1. Mg substituting for Al at the coincidence interface of Al-terminated θ-CuAl2(001) with two sheets of graphene, one solute atom per 1.08 nm², matched at 3:20 surface cells, rotated by 15°, graphene strained by 3.5% and -0.4%: r²SCAN+rVV10 (remark: not checked against measurements; an idealized interface, with no sites tried inside the graphene) segregation energy at the most stable site, relative to a substitutional site in bulk CuAl2 (negative = favorable segregation) -0.40 eV
2. Ta substituting for Al at the Σ5 (310)[001] symmetric tilt grain boundary in θ-CuAl2, one solute atom per 0.91 nm²: DFT (PBEsol) (remark: not checked against measurements) segregation energy at the most stable site, relative to a substitutional site in bulk CuAl2 (negative = favorable segregation) -0.34 eV
3. W replacing Cu at the coincident-site interface formed by Al-terminated θ-CuAl2(001) and N-terminated WC-type TaN(0001), substituting on the most open Cu site, one solute atom per 1.08 nm², matched at 3:15 surface cells, rotated by 15°, TaN strained by 0.1% and -3.7%: r2SCAN meta-GGA (remark: not checked against measurements; an idealized interface, with no sites tried inside the TaN) segregation energy from substitutional solution in the CuAl2 bulk (negative when the solute is bound) -1.02 eV
4. Ni-for-Cu substitution at the coincidence-site-lattice interface of θ-CuAl2(001) (Al-terminated) and α-quartz SiO2(0001) (O-terminated), one solute atom per 1.08 nm², matched at 3:5 surface cells, rotated by 15°, SiO2 strained by 3.5% and -0.4%: RPBE (remark: not checked against measurements; an idealized interface, with no sites tried inside the SiO2; the partner has distorted) segregation energy at the most stable site, relative to a substitutional site in bulk CuAl2 (negative = favorable segregation) -0.28 eV